Simulation summary

compound  system  functional  remark  result
2H-WS2:Cl (P63/mmc, [Cl] = 5.7×10²⁰ cm⁻³, 1.56% of S sites)  bulk van der Waals crystal, ordered neutral dopants, lattice fixed at undoped-host r2SCAN+rVV10 values, m (Cs) site, without spin-orbit coupling  LAK on r2SCAN+rVV10 geometries  not checked against measurements; another form is close in energy, and other methods may prefer it  magnetic moment per dopant 1 μB; magnetic moment on Cl 0.08 μB; magnetic moment on Cl's neighbors 0.79 μB
N vacancy near the interface of a Si3N4 layer on the polar faces of GaN  0.8 Å inside GaN from its N-polar (000-1) interface with Si3N4 (interface 2), bonded to 3 Ga and 1 Si  HSE06 hybrid DFT  one site in one model; a metastable level; not converged with the cell's size; this method missed its lab check; includes rebonding  vertical level above valence band of GaN (charge 0 to -1) 3.65 eV; relaxation energy after the vertical transition (charge 0 to -1) 1.69 eV; mass-weighted displacement ΔQ between the charge states (0/-1) 16.0 amu^½ Å
amorphous mixed oxide of indium, gallium and zinc in the atomic proportions 3:1:1  In atom (bonded to 6 O; to 5 O without the defect; 2.85 Å from the defect) at interstitial H (charge +1; as a hydroxyl; nearest metals Zn at 2.3 Å, Zn at 2.5 Å, In at 2.6 Å, In at 2.8 Å and In at 2.8 Å)  HSE06 on r2SCAN geometries  such values missed their lab check, which had only other elements; a learned potential made the glass; includes a lasting rearrangement of the glass  quadrupole coupling C_Q of ¹¹⁵In 247 MHz
H diffusion along the Σ7 (0001) twist grain boundary in hcp Ru  -  DFT (PBEsol)  the same calculation in r2SCAN missed its lab check  migration barrier of the interstitial H (along [3-1-20]) 0.69 eV; migration barrier of the interstitial H (along [-15-40]) 0.69 eV